{"formula": "Ba₂CaIn₂P₄", "sg": "No. 12", "xc": "r²SCAN+rVV10", "elastic tensor component C46 [GPa]": 2.4}
{"formula": "Cu2S", "sg": "R-3m", "xc": "r²SCAN", "elastic tensor component C11 [GPa]": 73.0, "elastic tensor component C12 [GPa]": 46.7, "elastic tensor component C13 [GPa]": 0.2, "elastic tensor component C33 [GPa]": 25.5, "elastic tensor component C44 [GPa]": 15.7, "elastic tensor component C14 [GPa]": 11.4}
{"formula": "Sr₃MgGa", "sg": "No. 63", "xc": "r²SCAN", "elastic tensor component C44 [GPa]": 16.2, "elastic tensor component C55 [GPa]": 12.2, "elastic tensor component C66 [GPa]": 17.7}
{"formula": "GeSi15", "sg": "P1", "xc": "r²SCAN", "elastic tensor component C11 [GPa]": 176, "elastic tensor component C12 [GPa]": 54.1, "elastic tensor component C13 [GPa]": 56.5, "elastic tensor component C22 [GPa]": 196, "elastic tensor component C23 [GPa]": 36.0, "elastic tensor component C33 [GPa]": 194}
{"formula": "Zn2NF", "sg": "I-42d", "xc": "r²SCAN", "elastic tensor component C11 [GPa]": 92.6, "elastic tensor component C12 [GPa]": 90.0, "elastic tensor component C13 [GPa]": 86.2, "elastic tensor component C33 [GPa]": 159, "elastic tensor component C44 [GPa]": 41.3, "elastic tensor component C66 [GPa]": 41.5}
{"formula": "ordered SrIn₀.₇₅Al₀.₂₅", "sg": "No. 25", "xc": "r²SCAN", "elastic tensor component C44 [GPa]": 28.9, "elastic tensor component C55 [GPa]": 14.0, "elastic tensor component C66 [GPa]": 31.7}
{"formula": "CaNb₄O₆", "sg": "No. 123", "xc": "r²SCAN", "elastic tensor component C11 [GPa]": 470, "elastic tensor component C12 [GPa]": 103, "elastic tensor component C13 [GPa]": 98.6, "elastic tensor component C33 [GPa]": 311, "elastic tensor component C44 [GPa]": 58.3, "elastic tensor component C66 [GPa]": 112}
{"formula": "Sc₆P₃Se₂S", "sg": "No. 12", "xc": "r²SCAN", "elastic tensor component C11 [GPa]": 209, "elastic tensor component C12 [GPa]": 36.7, "elastic tensor component C13 [GPa]": 41.6, "elastic tensor component C22 [GPa]": 183, "elastic tensor component C23 [GPa]": 71.3, "elastic tensor component C33 [GPa]": 175}
{"formula": "C₆H₄N₂S₂", "sg": "No. 14", "xc": "r²SCAN+rVV10", "elastic tensor component C46 [GPa]": 2.6}
{"formula": "Ti₂NbTe₆", "sg": "No. 12", "xc": "r²SCAN+rVV10", "elastic tensor component C44 [GPa]": 22.0, "elastic tensor component C55 [GPa]": 23.7, "elastic tensor component C66 [GPa]": 16.6, "elastic tensor component C15 [GPa]": 5.2, "elastic tensor component C25 [GPa]": 5.2, "elastic tensor component C35 [GPa]": 14.2}
{"formula": "Ti₅Al₂C₂N", "sg": "No. 166", "xc": "r²SCAN", "elastic tensor component C11 [GPa]": 349, "elastic tensor component C12 [GPa]": 69.2, "elastic tensor component C13 [GPa]": 88.2, "elastic tensor component C33 [GPa]": 308, "elastic tensor component C44 [GPa]": 135, "elastic tensor component C14 [GPa]": -0.8}
{"formula": "Tm₁₅S₂₂", "sg": "No. 12", "xc": "r²SCAN", "elastic tensor component C46 [GPa]": -6.7}
{"formula": "Lu₄Rh₇Ge₆", "sg": "No. 229", "xc": "r²SCAN", "elastic tensor component C11 [GPa]": 261, "elastic tensor component C12 [GPa]": 104, "elastic tensor component C44 [GPa]": 98.8}
{"formula": "Sc₅Rh₄Sn", "sg": "No. 123", "xc": "r²SCAN", "elastic tensor component C11 [GPa]": 233, "elastic tensor component C12 [GPa]": 59.8, "elastic tensor component C13 [GPa]": 77.4, "elastic tensor component C33 [GPa]": 192, "elastic tensor component C44 [GPa]": 42.2, "elastic tensor component C66 [GPa]": 39.1}
{"formula": "Ni₂IrZn", "sg": "No. 25", "xc": "r²SCAN", "elastic tensor component C44 [GPa]": 31.4, "elastic tensor component C55 [GPa]": 109, "elastic tensor component C66 [GPa]": 92.0}
{"formula": "Pb₂Cu(BO₃)₂", "sg": "No. 14", "xc": "r²SCAN", "elastic tensor component C44 [GPa]": 39.1, "elastic tensor component C55 [GPa]": 24.3, "elastic tensor component C66 [GPa]": 26.2, "elastic tensor component C15 [GPa]": 2.4, "elastic tensor component C25 [GPa]": 3.2, "elastic tensor component C35 [GPa]": 7.6}
{"formula": "orthorhombic perovskite NdRhO₃", "xc": "r²SCAN", "elastic tensor component C11 [GPa]": 296, "elastic tensor component C12 [GPa]": 143, "elastic tensor component C13 [GPa]": 193, "elastic tensor component C22 [GPa]": 344, "elastic tensor component C23 [GPa]": 132, "elastic tensor component C33 [GPa]": 245}
{"formula": "Rb4Cu3Cl10", "sg": "I4/mmm", "xc": "r²SCAN+rVV10", "elastic tensor component C11 [GPa]": 56.4, "elastic tensor component C12 [GPa]": 20.5, "elastic tensor component C13 [GPa]": 26.8, "elastic tensor component C33 [GPa]": 61.3, "elastic tensor component C44 [GPa]": 8.5, "elastic tensor component C66 [GPa]": 22.7}
{"formula": "Ti₅NbC₃", "sg": "No. 12", "xc": "r²SCAN", "elastic tensor component C46 [GPa]": 11.2}
{"formula": "YHf₂N₃", "sg": "No. 71", "xc": "r²SCAN", "elastic tensor component C11 [GPa]": 464, "elastic tensor component C12 [GPa]": 105, "elastic tensor component C13 [GPa]": 162, "elastic tensor component C22 [GPa]": 500, "elastic tensor component C23 [GPa]": 103, "elastic tensor component C33 [GPa]": 465}
{"formula": "CoTi₃Sn₂(PO₄)₆", "sg": "No. 1", "xc": "r²SCAN+U", "elastic tensor component C45 [GPa]": -0.4, "elastic tensor component C46 [GPa]": -4.0, "elastic tensor component C56 [GPa]": 4.3}
{"formula": "Pd₆AlSb", "sg": "No. 123", "xc": "r²SCAN", "elastic tensor component C11 [GPa]": 237, "elastic tensor component C12 [GPa]": 142, "elastic tensor component C13 [GPa]": 142, "elastic tensor component C33 [GPa]": 232, "elastic tensor component C44 [GPa]": 77.6, "elastic tensor component C66 [GPa]": 76.4}
{"formula": "Y₂Bi₂O", "sg": "No. 12", "xc": "r²SCAN+rVV10", "elastic tensor component C11 [GPa]": 74.0, "elastic tensor component C12 [GPa]": 46.7, "elastic tensor component C13 [GPa]": 28.1, "elastic tensor component C22 [GPa]": 116, "elastic tensor component C23 [GPa]": 42.3, "elastic tensor component C33 [GPa]": 121}
{"formula": "monoclinic Bi₄Ti₃O₁₂", "xc": "r²SCAN", "elastic tensor component C11 [GPa]": 128, "elastic tensor component C12 [GPa]": 75.7, "elastic tensor component C13 [GPa]": 48.1, "elastic tensor component C22 [GPa]": 203, "elastic tensor component C23 [GPa]": 15.7, "elastic tensor component C33 [GPa]": 154}
{"formula": "Y₂Ni₃PdAs₄", "sg": "No. 115", "xc": "r²SCAN", "elastic tensor component C11 [GPa]": 179, "elastic tensor component C12 [GPa]": 99.0, "elastic tensor component C13 [GPa]": 106, "elastic tensor component C33 [GPa]": 201, "elastic tensor component C44 [GPa]": 51.0, "elastic tensor component C66 [GPa]": 34.1}
{"formula": "YZr2Ru3", "sg": "P4/mmm", "xc": "r²SCAN", "elastic tensor component C11 [GPa]": 319, "elastic tensor component C12 [GPa]": 91.8, "elastic tensor component C13 [GPa]": 88.8, "elastic tensor component C33 [GPa]": 301, "elastic tensor component C44 [GPa]": 59.0, "elastic tensor component C66 [GPa]": 60.0}
{"formula": "Mg₂FeTeO₆", "sg": "No. 1", "xc": "r²SCAN+U", "elastic tensor component C45 [GPa]": -4.0, "elastic tensor component C46 [GPa]": -2.4, "elastic tensor component C56 [GPa]": 6.8}
{"formula": "CdC₂O₂N₂H₆I₂", "sg": "No. 2", "xc": "r²SCAN+rVV10", "elastic tensor component C24 [GPa]": -0.3, "elastic tensor component C25 [GPa]": -1.0, "elastic tensor component C26 [GPa]": -5.5, "elastic tensor component C34 [GPa]": -12.1, "elastic tensor component C35 [GPa]": -3.6, "elastic tensor component C36 [GPa]": -1.4}
{"formula": "TaNiGe", "sg": "No. 62", "xc": "r²SCAN", "elastic tensor component C44 [GPa]": 122, "elastic tensor component C55 [GPa]": 66.8, "elastic tensor component C66 [GPa]": 93.1}
{"formula": "Sc3Se2S2", "sg": "C2/m", "xc": "r²SCAN", "elastic tensor component C11 [GPa]": 119, "elastic tensor component C12 [GPa]": 40.7, "elastic tensor component C13 [GPa]": 36.5, "elastic tensor component C22 [GPa]": 146, "elastic tensor component C23 [GPa]": 23.9, "elastic tensor component C33 [GPa]": 139}
{"formula": "SrV₆O₁₁", "sg": "No. 11", "xc": "r²SCAN+U", "elastic tensor component C46 [GPa]": 0.1}
{"formula": "La4RhAu3", "sg": "Pmm2", "xc": "r²SCAN", "elastic tensor component C11 [GPa]": 85.5, "elastic tensor component C12 [GPa]": 53.0, "elastic tensor component C13 [GPa]": 62.1, "elastic tensor component C22 [GPa]": 92.7, "elastic tensor component C23 [GPa]": 66.3, "elastic tensor component C33 [GPa]": 108}